Simulation summary

When an O atom (bonded to 1 Ga and 2 Zn at 1.82 to 1.96 Å) in InGaZnO₄ (amorphous, low density, 5.24 g/cm³) (defect-free, quenched sample 3) is calculated with r2SCAN with semicore states (remark: such values missed their lab check; a learned potential made the glass), the C_Q (e²qQ/h) of ¹⁷O is 4.52 MHz. We ran HSE06-D3(BJ)//r2SCAN+rVV10 on the etch step (*O)2SiF2 + CF2(g) → (*O)SiF2-CF2-*O (CF2 inserting into the Si-O back bond; once the site has reacted with 1 HF) on amorphous SiO₂ with a surface OH concentration of 4.1 × 10¹⁴ cm⁻² (at a site with one Si that starts bonded to F at 1.57, F at 1.58, O at 1.59 and O at 1.61 Å, whose 1.61 Å bond breaks, 1.45 nm² cell) (remark: r2SCAN+rVV10 missed its lab check on barriers; one patch of a glass that a learned potential made; one site of one small amorphous model; the surface is metastable, as it has a lower form) and found that its activation energy from the adsorbed state is 0.65 eV, its E_TS (relative to separated reactants) is 0.29 eV and its reverse barrier is 1.26 eV.